osmium [P6$_3$/mmc], substitutional Li (Li$_{Os}$) by r²SCAN (remark: not checked against measurements) -> E$_{sol}$(Li) vs. bulk Li 1.28 eV
La$_2$Si$_2$O$_7$ in the amorphous state, one H2 molecule, site of lowest insertion energy in one supercell, nearest atom of the unperturbed glass 2.95 Å from its center, tightest contact H–O 2.68 Å by r²SCAN+rVV10 (remark: not checked against measurements; a learned potential made the glass) -> incorporation energy relative to the isolated gas species (negative if bound) -0.24 eV, zero-point energy correction to the solution energy 0.09 eV
molybdenum phosphide [P$\bar{6}$m2], substitutional Si impurity at the P site (Si$_{P}$) by optB86b-vdW on r²SCAN geometries (remark: not checked against measurements) -> solution energy of Si relative to bulk Si and bulk P 0.73 eV
molybdenum disilicide [I4/mmm], substitutional Fe impurity at the Mo site (Fe$_{Mo}$), rich limits from the elemental reference phases or the onset of spontaneous vacancy formation, neglecting secondary compound phases by r²SCAN (remark: not checked against measurements; may not be converged with the cell's size) -> Fe impurity formation energy in the Mo-rich limit, referenced to bulk Fe 1.74 eV, Fe impurity formation energy in the Si-rich limit, referenced to bulk Fe 0.33 eV
titanium disilicide [Cmcm], substitutional Cr impurity at the Si site (Cr$_{Si}$), most stable of the symmetry-inequivalent sites, chemical-potential limits from the pure elements or the onset of spontaneous vacancies, other compounds neglected by PBEsol on r²SCAN geometries (remark: not checked against measurements) -> Cr impurity formation energy in the Ti-rich limit, referenced to bulk Cr 0.47 eV, Cr impurity formation energy in the Si-rich limit, referenced to bulk Cr 1.48 eV
platinum dialuminide [Fm$\bar{3}$m], substitutional Be impurity at the Al site (Be$_{Al}$) by r²SCAN (remark: not checked against measurements) -> solution energy of Be relative to bulk Be and bulk Al 1.29 eV
NbSi2 [P6222], Mn on Nb's site, rich limits set by the pure elements or spontaneous vacancies, ignoring other compounds by r²SCAN (remark: not checked against measurements) -> Mn impurity formation energy in the Nb-rich limit, referenced to bulk Mn 1.74 eV, Mn impurity formation energy in the Si-rich limit, referenced to bulk Mn 0.14 eV
Pt_i in amorphous Si$_3$N$_4$, q = +2, midgap Fermi level, mean over the most stable site in each supercell by r²SCAN (remark: not checked against measurements; a learned potential made the glass; the guest binds to a flaw of the glass in some cells) -> E$_{sol}$ vs. bulk Pt 3.55 eV, solution energy referenced to the isolated Pt atom -2.12 eV
rhodium aluminide [Pm$\bar{3}$m], substitutional Ga impurity at the Al site (Ga$_{Al}$), rich limits from the elemental reference phases or the onset of spontaneous vacancy formation, neglecting secondary compound phases by optB86b-vdW on r²SCAN geometries (remark: not checked against measurements) -> Ga impurity formation energy in the Rh-rich limit, referenced to bulk Ga -1.19 eV, Ga impurity formation energy in the Al-rich limit, referenced to bulk Ga 0.55 eV
GeSe$_2$ in the amorphous state, one HF molecule, site of lowest insertion energy in one supercell, nearest atom of the unperturbed glass 2.86 Å from its center, tightest contact H–Se 2.14 Å by rev-vdW-DF2 on r²SCAN+rVV10 geometries (remark: not checked against measurements; a learned potential made the glass) -> incorporation energy relative to the isolated gas species (negative if bound) -0.52 eV
Rh_i in amorphous GeSe, q = -1, midgap Fermi level, mean over the most stable site in each supercell by r²SCAN (remark: not checked against measurements; a learned potential made the glass; charge or spin leaves the guest in some cells) -> E$_{sol}$ vs. bulk Rh -0.84 eV, solution energy referenced to the isolated Rh atom -6.25 eV
an extra Ge atom in amorphous Ni60Nb40, relaxed from the largest voids, mean over sites by PBEsol on r²SCAN geometries (remark: not checked against measurements; a learned potential made the glass) -> E$_{sol}$ vs. bulk Ge -0.39 eV, solution energy at the transition state of the lowest-barrier hop (bulk Ge reference) 0.90 eV
Ni2Al3 [P-3m1], F trapped at a vacancy of Ni, F next to 2 Al, including the vacancy's formation, F taken from HF with release of H2, removed Ni referred to the pure element by PBEsol on rescaled r²SCAN geometries (remark: not checked against measurements) -> solution energy without ZPE correction 1.52 eV, heat of solution with the ZPE correction calculated in r2SCAN 1.46 eV
nickel disilicide [Fm$\bar{3}$m], substitutional W impurity at the Si site (W$_{Si}$) by RPBE on r²SCAN geometries (remark: not checked against measurements) -> solution energy of W relative to bulk W and bulk Si 1.64 eV
hafnium monocarbide [Fm$\bar{3}$m], substitutional Rh impurity at the Hf site (Rh$_{Hf}$) by PBEsol on r²SCAN geometries (remark: not checked against measurements) -> solution energy of Rh relative to bulk Rh and bulk Hf 4.48 eV
tungsten disilicide [I4/mmm], substitutional Bi impurity at the Si site (Bi$_{Si}$) by r²SCAN (remark: not checked against measurements; may not be converged with the cell's size) -> solution energy of Bi relative to bulk Bi and bulk Si 4.71 eV
La_i in amorphous La$_2$Si$_2$O$_7$, q = +2, midgap Fermi level, mean over the most stable site in each supercell by DD-PBE0 on r²SCAN geometries (remark: not checked against measurements; a learned potential made the glass; charge or spin leaves the guest in some cells) -> solution energy referenced to the isolated La atom -7.10 eV
Ru$_2$Al$_3$ [I4/mmm], substitutional Hf impurity at the Al site (Hf$_{Al}$), energetically preferred site among the inequivalent ones by PBEsol on r²SCAN geometries (remark: not checked against measurements) -> solution energy of Hf relative to bulk Hf and bulk Al -0.36 eV
tantalum mononitride [P$\bar{6}$m2], substitutional Au impurity at the Ta site (Au$_{Ta}$), rich limits from the elemental reference phases or the onset of spontaneous vacancy formation, neglecting secondary compound phases by r²SCAN (remark: not checked against measurements) -> Au impurity formation energy in the Ta-rich limit, referenced to bulk Au 5.97 eV, Au impurity formation energy in the N-rich limit, referenced to bulk Au 3.32 eV
nickel monosilicide [Pnma], substitutional Rh impurity at the Si site (Rh$_{Si}$) by RPBE on r²SCAN geometries (remark: not checked against measurements; may not be converged with the cell's size) -> solution energy of Rh relative to bulk Rh and bulk Si 1.46 eV
interstitial Co atom in sp²-bonded a-BN, charge state 0, averaged over the lowest-energy site in each cell by DD-PBE0 on r²SCAN geometries (remark: not checked against measurements; the glass is a bond-switching model; the glass settled further in some cells; charge or spin leaves the guest in some cells; an electronic state is unsure) -> solution energy referenced to the isolated Co atom -2.07 eV
tungsten semicarbide [P$\bar{3}$1m], substitutional Bi impurity at the W site (Bi$_{W}$), rich limits from the elemental reference phases or the onset of spontaneous vacancy formation, neglecting secondary compound phases by RPBE on r²SCAN geometries (remark: not checked against measurements) -> Bi impurity formation energy in the W-rich limit, referenced to bulk Bi 5.48 eV, Bi impurity formation energy in the C-rich limit, referenced to bulk Bi 5.43 eV
Mo3Al [Pm-3n], Y on Al's site, rich limits set by the pure elements or spontaneous vacancies, ignoring other compounds by optB86b-vdW on r²SCAN geometries (remark: not checked against measurements) -> Y impurity formation energy in the Mo-rich limit, referenced to bulk Y 2.59 eV, Y impurity formation energy in the Al-rich limit, referenced to bulk Y 3.50 eV
titanium mononitride [Fm$\bar{3}$m], substitutional Cd impurity at the Ti site (Cd$_{Ti}$), rich limits from the elemental reference phases or the onset of spontaneous vacancy formation, neglecting secondary compound phases by PBEsol on r²SCAN geometries (remark: not checked against measurements) -> Cd impurity formation energy in the Ti-rich limit, referenced to bulk Cd 5.29 eV, Cd impurity formation energy in the N-rich limit, referenced to bulk Cd 2.75 eV